First-principles data

When Ca3HfAs2F4 (P-3m1) is calculated with hybrid DFT (HSE06), the calculated E_gap is 0.07 eV. When PdTe3 (palladium telluride) (R-3m) is calculated with r2SCAN+rVV10, the calculated E_gap is 0.00 eV. Measurements on As2Te3 (amorphous) find an optical gap of 0.82 eV (298 K, Tauc gap). When As2Te3 (P63/mmc) (no spin) is calculated with rev-vdW-DF2, the calculated E_gap is 0.00 eV. When CuTaMoO6 (copper tantalum molybdenum oxide) (P21) is calculated with hybrid DFT (HSE06), the calculated E_gap is 1.47 eV. When Ca4DyO5 (calcium dysprosium oxide) (I4/m) is calculated with hybrid DFT (HSE06) (remark: 4f levels left out), the calculated E_gap is 0.00 eV. We ran optB86b-vdW on Ru2Te2SeS (P21) and found that its calculated E_gap is 0.18 eV. We ran hybrid DFT (HSE06) on Mg5Re2H12 (magnesium rhenium hydride) (R-3m) and found that its calculated E_gap is 2.80 eV. We ran r2SCAN+rVV10 on BaLa2Cu2ZnSb4 (I-42d) and found that its calculated E_gap is 0.22 eV. When MgZnS2 (magnesium zinc sulfide) (Cmmm) is calculated with hybrid DFT (HSE06), the calculated E_gap is 3.76 eV. We ran hybrid DFT (HSE06) on LiO3 (lithium oxide) (Imm2) and found that its calculated E_gap is 3.18 eV. We ran hybrid DFT (HSE06) on AgBeAlO3 (P3m1) and found that its calculated E_gap is 3.24 eV. We ran DFT (r2SCAN) on Mn3As2 (Ibam) and found that its calculated E_gap is 1.01 eV.